Simulation summary

## Ni3PtCuCo2 [P-1]
r²SCAN results
average volume per atom: 11.5 Å³ per atom